First-principles data

Calculations on Re$_{Hf}$ in monoclinic hafnium oxide (spin magnetic moments of 0 and 1 μB in charge states -3 and -4, respectively, metastable in charge state -3) with HISS (remark: one charge is never the lowest (negative U); a lower electronic state was found; the host also self-traps holes; such values missed their lab check) yield a FWHM at 0 K of the luminescence from hole capture by a centre of charge -4 of 0.51 eV.